formula  symmetry  case  method  density of states within about 0.2 eV of the Fermi level [states/eV per atom]
(100) tetragonal RuCoNiCu surface  I-4m2  5.3 Å thick  GGA-PBEsol  1.840